Computed values

compound	space group	theory	result
cubic Na₄AgCu₃F₁₂	#204	r2SCAN+U	mean Bader effective charge QB of Na 0.90 e; mean Bader effective charge QB of Ag 0.85 e; mean Bader effective charge QB of Cu 1.43 e; mean Bader effective charge QB of F -0.73 e
tetragonal Tl₄Ca₃Cl₁₀	#139	r2SCAN+rVV10	mean Bader effective charge QB of Tl 0.80 e; mean Bader effective charge QB of Ca 1.57 e; mean Bader effective charge QB of Cl -0.79 e
monoclinic TlPrP₂S₇	#14	r2SCAN+rVV10	mean Bader effective charge QB of Tl 0.70 e; mean Bader effective charge QB of Pr 1.99 e; mean Bader effective charge QB of P 1.62 e; mean Bader effective charge QB of S -0.85 e
Fr2CeAg2Te4	C2/m	r2SCAN+rVV10	mean Bader effective charge QB of Fr 0.76 e; mean Bader effective charge QB of Ag 0.10 e; mean Bader effective charge QB of Ce 1.70 e; mean Bader effective charge QB of Te -0.86 e
KNaBeI4	P21/m	r2SCAN+rVV10	mean Bader effective charge QB of K 0.85 e; mean Bader effective charge QB of Na 0.88 e; mean Bader effective charge QB of Be 1.62 e; mean Bader effective charge QB of I -0.84 e
Cu2Zn7Ga2	C2/m	r2SCAN	mean Bader effective charge QB of Cu -0.26 e; mean Bader effective charge QB of Zn 0.11 e; mean Bader effective charge QB of Ga -0.11 e
orthorhombic Mn₄AlGe	#26	r2SCAN	mean Bader effective charge QB of Mn 0.08 e; mean Bader effective charge QB of Al 0.62 e; mean Bader effective charge QB of Ge -0.95 e
tetragonal Y₂AuZn₃Al₄	#115	r2SCAN	mean Bader effective charge QB of Y 1.65 e; mean Bader effective charge QB of Au -2.35 e; mean Bader effective charge QB of Zn -1.62 e; mean Bader effective charge QB of Al 0.98 e